Simulation summary

orthorhombic Ba2RhZn3 (Fmmm) / r²SCAN / free-carrier plasma frequency: 3.55 eV / Fermi-surface rms average of vF: 4.08 ×10⁵ m/s / bulk resistivity × electron mean free path: 18.2 ×10⁻¹⁶ Ω m² / minimum unscreened plasma frequency: 2.60 eV / maximum plasma energy ħω_p: 4.14 eV / product of resistivity and electron mean free path along the most favourable axis: 14.2 ×10⁻¹⁶ Ω m²
orthorhombic Hf2MgPt3 (Imma) / r²SCAN / heat of formation: -1.0 eV atom⁻¹